Computed values

Formula  Symmetry  System  Functional  Density of electronic states g(E) within roughly 0.4 eV on either side of the Fermi level [states/eV per atom]
UCo3  C2/m  Ni_Co defect (site 1 of 3), 1 in 27  r2SCAN+rVV10  1.417